First-principles data

At the RPBE//rev-vdW-DF2 level, CH3O adsorbed on Ru(0001) precovered with 1.3 (Cp) per nm² (1.59 nm² cell) (remark: the same calculation in rev-vdW-DF2 missed its lab check on clean surfaces; the clean surface's cell may differ in width) shows a coverage-induced change in adsorption energy from the clean surface (positive if weaker) of 0.14 eV.